Calculated properties

crystal & case & method & ML-potential diffusion barrier for interstitial zinc along the most favourable path [eV] \\
\hline
chalcopyrite zinc tin diphosphide & ion: Zn, by: interstitial, directions: 1 & a learned potential (on structures that it relaxed and DFT didn't) & 0.46 \\